Computed values

F⁻-induced scission of the Ge–O bond of GeF3-OSi(OH)3 (a model cluster for Ge silicate) in water, microsolvated by 3 extra waters, 1 mol/L etchant, associative route, not the most favorable path found
functional: PBE0-D3(BJ)/SMD//B3LYP-D4
remark: this method missed its lab check; rough, as a constrained structure stands in for a saddle
Gibbs energy barrier at 25 °C (largest rise from the reactants or any minimum reached first): 35.1 kJ/mol

wet chemical oxidation of the Si-Si bond in silicon (cluster model SiH2(SiH3)-SiH3) by aqueous HO2⁻, explicit solvation by 4 extra H2O, etchant conc. 1 M, nonconcerted oxidation, alternate mechanism to the lowest found
functional: LC-ωPBE-D3(BJ)/SMD//B3LYP-D4
remark: this method missed its lab check
Gibbs energy barrier at 25 °C (largest rise from the reactants or any minimum reached first): 91.0 kJ/mol

aqueous SiH(OH)2-GeH3 + NH2O⁻ reaction (Si–Ge cleavage, SiGe cluster model), 3 additional explicit water molecules, 1 M etchant, associative mechanism
functional: ωB97M-V/C-PCM//B3LYP-D4
remark: this method missed its lab check; ωB97M-V's barriers for Ge and SiGe are far above those from measured etch rates
Gibbs energy barrier at 25 °C (largest rise from the reactants or any minimum reached first): 41.0 kJ/mol
log10 of the Eyring rate per bond in s⁻¹ (25 °C, 1 mol/L of etchant): 5.6

oxidation of the In–Sb bond in the InSb cluster model In(OH)2(H2O)-SbH2 by Br2 in aqueous solution, 3 extra explicit H2O, [etchant] = 1 M, one-step oxidation, not the lowest path found
functional: LC-ωPBE-D3(BJ)/SMD//B3LYP-D4
remark: this method missed its lab check; the metal has fewer neighbors than in many solids, so may react far more easily than its film; the metal may hold too few waters; ωB97M-V's barriers on metals are below measured ones
Gibbs energy barrier at 25 °C (largest rise from the reactants or any minimum reached first): 30.9 kJ/mol

Zr-O hydrolysis step in acidic wet etching of ZrO2 (modeled by the Zr(OH)3-OZr(OH)3 cluster) with aqueous H3O⁺, microsolvated by 4 additional H2O, c(etchant) = 1 mol/L, bond hydrolysis
functional: PBE0-D3(BJ)/SMD//B3LYP-D4
remark: this method missed its lab check; the metal has fewer neighbors than in many solids, so may react far more easily than its film; the metal may hold too few waters; ωB97M-V's barriers on metals are below measured ones; forms with a further bridge, which can be much lower, were left out
Gibbs energy barrier at 25 °C (largest rise from the reactants or any minimum reached first): 46.7 kJ/mol
log10 of the Eyring rate per bond in s⁻¹ (25 °C, 1 mol/L of etchant): 4.6

aqueous cleavage of the Sn-O bond of Sn(CH3)2(OH)-OSn(OH)2CH3 (a cluster model of a tin-oxo resist) by acid hydrolysis with H3O⁺, microsolvated by 3 additional H2O, c(etchant) = 1 mol/L, bond hydrolysis
functional: ωB97M-V/C-PCM//B3LYP-D4
remark: this method missed its lab check; rough, as its top isn't a saddle; the metal has fewer neighbors than in many solids, so may react far more easily than its film; the metal may hold too few waters; ωB97M-V's barriers on metals are below measured ones; forms with a further bridge, which can be much lower, were left out
Gibbs energy barrier at 25 °C (largest rise from the reactants or any minimum reached first): 40.7 kJ/mol
log10 of the Eyring rate per bond in s⁻¹ (25 °C, 1 mol/L of etchant): 5.7

hydrolysis of Si(CH3)3–NHSiH3 (a cluster mimicking SiCN) at the Si–N bond promoted by NH3(aq), explicit solvation by 3 further H2O, 1 mol dm⁻³ etchant, direct mechanism involving no adduct, as an alternative to the lowest route found
functional: LC-ωPBE-D3(BJ)/SMD//B3LYP-D4
remark: this method missed its lab check; ωB97M-V's Si-N barriers are far below those from measured etch rates
Gibbs energy barrier at 25 °C (largest rise from the reactants or any minimum reached first): 118.6 kJ/mol

aqueous-phase reaction of OH⁻ with Si(SiH3)2(OH)-SiH3 (Si cluster model) that breaks the Si-Si bond, 2 additional explicit water molecules, 1 M etchant, associative mechanism
functional: ωB97M-V/C-PCM//B3LYP-D4
remark: this method missed its lab check
Gibbs energy barrier at 25 °C (largest rise from the reactants or any minimum reached first): 54.6 kJ/mol
log10 of the Eyring rate per bond in s⁻¹ (25 °C, 1 mol/L of etchant): 3.2

the aqueous cleavage of the Si-N bond of Si(CH3)3-NHSiH3 (a cluster model of SiCN) by two HF, 3 further explicit waters, etchant at 1 mol/L, its parts already together, associative path
functional: PBE0-D3(BJ)/SMD//B3LYP-D4
remark: this method missed its lab check; ωB97M-V's Si-N barriers are far below those from measured etch rates
Gibbs energy barrier at 25 °C (largest rise from the reactants or any minimum reached first): 40.3 kJ/mol
log10 of the Eyring rate per bond in s⁻¹ (25 °C, 1 mol/L of preassociated etchant): 5.7

hydrolytic Si–O scission aided by NH3(aq) in the Si(CH3)2(OH)-OSiH3 cluster representing a low-k SiCOH dielectric, 3 additional explicit water molecules, 1 M etchant, associative mechanism
functional: r²SCAN-D4/SMD//B3LYP-D4
remark: this method missed its lab check
Gibbs energy barrier at 25 °C (largest rise from the reactants or any minimum reached first): 75.8 kJ/mol
log10 of the Eyring rate per bond in s⁻¹ (25 °C, 1 mol/L of etchant): -0.5

oxidative attack of H2O2 on the Si–Si bond of Si(SiH3)(OH)2–SiH3 (a cluster representing silicon) in water, explicit solvation by 6 extra waters, 1 molar etchant, oxidation in more than one elementary step
functional: r²SCAN-D4/SMD//B3LYP-D4
remark: this method missed its lab check
Gibbs energy barrier at 25 °C (largest rise from the reactants or any minimum reached first): 54.5 kJ/mol
log10 of the Eyring rate per bond in s⁻¹ (25 °C, 1 mol/L of etchant): 3.2

the aqueous oxidation of the Si-C bond of Si(OSiH3)(OH)2-CH3 (a cluster model of a low-k organosilicate) by H2O2 with F⁻, 3 further explicit waters, etchant at 1 mol/L, its parts already together, multistep oxidation
functional: ωB97M-V/C-PCM//B3LYP-D4
remark: this method missed its lab check
Gibbs energy barrier at 25 °C (largest rise from the reactants or any minimum reached first): 160.6 kJ/mol
log10 of the Eyring rate per bond in s⁻¹ (25 °C, 1 mol/L of preassociated etchant): -15.3

aqueous etch step in which H2O cleaves the Ge-Ge bond of GeH2(OH)-GeH3 (cluster model of Ge) with assistance from NH3, explicit solvation by 3 further H2O, 1 mol dm⁻³ etchant, direct mechanism involving no adduct, as an alternative to the lowest route found
functional: LC-ωPBE-D3(BJ)/SMD//B3LYP-D4
remark: this method missed its lab check; ωB97M-V's barriers for Ge and SiGe are far above those from measured etch rates
Gibbs energy barrier at 25 °C (largest rise from the reactants or any minimum reached first): 122.7 kJ/mol

Si–Si scission by NH2O⁻(aq) at SiH2-Si in a Si(100) cluster model (edge site, H-terminated Si10 cage), 3 additional explicit water molecules, 1 M etchant, associative mechanism
functional: r²SCAN-D4/SMD//B3LYP-D4
remark: this method missed its lab check
Gibbs energy barrier at 25 °C (largest rise from the reactants or any minimum reached first): 54.4 kJ/mol
log10 of the Eyring rate per bond in s⁻¹ (25 °C, 1 mol/L of etchant): 3.3

the aqueous cleavage of the Sn-O bond of Sn(OH)3-OSn(OH)3 (a cluster model of SnO2) by HF2⁻, no further explicit waters, etchant at 1 mol/L, a path on which the metal first binds the new group
functional: LC-ωPBE-D3(BJ)/SMD//B3LYP-D4
remark: this method missed its lab check; the metal has fewer neighbors than in many solids, so may react far more easily than its film; the metal may hold too few waters; with so few waters the barrier may be far off; ωB97M-V's barriers on metals are below measured ones; forms with a further bridge, which can be much lower, were left out
Gibbs energy barrier at 25 °C (largest rise from the reactants or any minimum reached first): 49.2 kJ/mol
log10 of the Eyring rate per bond in s⁻¹ (25 °C, 1 mol/L of etchant): 4.2

aqueous cleavage of the Si-H bond of Si(OH)-H on an edge of a ten-atom cage cut from silicon and capped with H, as on a (100) face (a cluster model of silicon) by HF with H3O⁺, associative route in 1 M pre-associated etchant with 3 extra explicit solvent waters
functional: PBE0-D3(BJ)/SMD//B3LYP-D4
remark: this method missed its lab check
Gibbs energy barrier at 25 °C (largest rise from the reactants or any minimum reached first): 70.1 kJ/mol
log10 of the Eyring rate per bond in s⁻¹ (25 °C, 1 mol/L of preassociated etchant): 0.5